## substrate-free HfO2 film 8 cation layers thick, cut parallel to the (100) plane of the tetragonal P42/nmc crystal, reference cell for hkl: 3.6 × 3.6 × 5.2 Å, adsorbate loading per face: 3 HCl per 37 Å²
LDA on r²SCAN+rVV10 geometries results
remark: not checked against measurements
surface energy (mean of both faces, relative to the crystal and free HCl at 0 K): -0.66 J/m2
energy relative to the bulk monoclinic (P21/c) phase and free HCl at 0 K: -76.1 meV per cation
energy of the crystal that it was cut from relative to the bulk monoclinic (P21/c) phase: 114.6 meV per cation

## vacuum-separated Hf0.5Zr0.5O2 (001) slab containing 6 cation planes and constructed from the non-centrosymmetric orthorhombic structure (space group Pca2_1), polar axis c, Hf and Zr in alternate planes, at -3% biaxial strain, with 1 × (OH⁻ added on the positive face and H⁺ added on the negative face) per 25 Å² cell
r²SCAN on r²SCAN+rVV10 geometries results
remark: not checked against measurements
surface energy (mean of both faces, relative to the equally strained crystal and free H2O at 0 K): 1.28 J/m2
energy relative to the bulk monoclinic (P21/c) phase without strain and free H2O at 0 K: 497.5 meV per cation
energy of the equally strained crystal that it was cut from relative to the bulk monoclinic (P21/c) phase without strain: 165.9 meV per cation

## isolated slab of 6 cation layers cut parallel to the (-201) plane of β-Ga2O3 (space group C2/m), indexing cell 12.2 × 3.0 × 5.8 Å, surface cell 2×1, NH3 coverage per face: 2 per 45 Å²
r²SCAN+rVV10 results
remark: not checked against measurements
surface energy (mean of both faces, relative to the crystal and free NH3 at 0 K): 0.35 J/m2
energy relative to the bulk β (C2/m) phase and free NH3 at 0 K: 80.8 meV per cation
energy change from the bare film (per NH3 taken up, negative if favorable): -1.322 eV

## a free-standing (101) film of 2 cation layers cut from tetragonal (P42/nmc) ZrO2, indexed on a 3.6 × 3.6 × 5.2 Å cell, bare
r²SCAN+rVV10 results
remark: not checked against measurements
surface energy (mean of both faces): 1.39 J/m2
energy relative to the bulk monoclinic (P21/c) phase: 1049.6 meV per cation
energy of the crystal that it was cut from relative to the bulk monoclinic (P21/c) phase: 60.9 meV per cation
magnitude of the difference between its faces' vacuum levels: 0.00 eV